Simulation summary

- MgHf3Pd4 in No. 123: DFT-r2SCAN absorption cross section per unit volume of a small sphere in water from 400 to 700 nm 27 μm²/μm³, absorption cross section per unit volume of a small sphere in water from 700 to 1350 nm 6.4 μm²/μm³
- Ca3Zn3Al in No. 63: DFT-r2SCAN formation energy -0.30 eV/atom
- GdInCl6 in No. 5: r2SCAN+rVV10 Gd 5d orbital occupancy per atom 1.6, Gd 4f orbital occupancy per atom 7.1, barycentre of the filled part of the Gd 4f band referenced to the valence band edge E_v -3.05 eV, In 5s orbital occupancy per atom 0.8, barycentre of the filled part of the In 5s band referenced to the valence band edge E_v -5.80 eV, In 5p orbital occupancy per atom 1.4
- Ag2HgF6 in No. 2: r2SCAN+rVV10 mean Ag Bader volume 15.5 Å³, mean Hg Bader volume 17.9 Å³, mean F Bader volume 13.3 Å³
- BaCu2H4 in No. 9: DFT-r2SCAN mean atomic volume 12.7 A^3/atom
- Y2Mn4Zn3C3 in No. 15: DFT-r2SCAN mean Y Bader volume 14.2 Å³, mean Mn Bader volume 11.4 Å³, mean Zn Bader volume 18.3 Å³, mean C Bader volume 11.9 Å³
- Fe2Pt in C2/m: r2SCAN + SOC magnetic anisotropy constant K 4.93 MJ/m³, magnetic anisotropy ΔE 0.62 meV per magnetic atom, μ₀H_a 6.7 T, hardness parameter κ 1.34, theoretical (BH)_max 682 kJ/m³, spin part of the magnetisation 1.85 T
- Cs2LiAg3F12 in No. 148: r2SCAN shifted to the HSE06 gap direct optical absorption onset E_onset at 1 μm⁻¹ 3.77 eV, calculated absorption edge offset above E_g 0.15 eV, direct optical absorption onset E_onset at 10 μm⁻¹ 4.19 eV, α_direct at λ = 589 nm 0.00 per μm, ideal solar cell efficiency η (thickness L = 0.5 μm, direct absorption) 0.4 %
- Sc5Ir6Ga in No. 71: DFT-r2SCAN interband imaginary permittivity ε″ at 3 eV 8.5, interband imaginary permittivity ε″ at 5 eV 18
- TiNbAs in Pnma: DFT-r2SCAN mean atomic volume 16.7 A^3/atom
- MoCr5Si2 in P-4m2: DFT-r2SCAN maximum sphere-projected spin moment 1.44 μ_B, mean spin-splitting energy over the uppermost 1 eV of the occupied bands 0.018 eV, mean spin splitting ⟨ΔE_s⟩ of the empty bands (lowest 1 eV) 0.032 eV
- Ir2Ga in No. 36: DFT-r2SCAN absorption cross section per unit volume of a small sphere in water from 400 to 700 nm 11 μm²/μm³, absorption cross section per unit volume of a small sphere in water from 700 to 1350 nm 3.4 μm²/μm³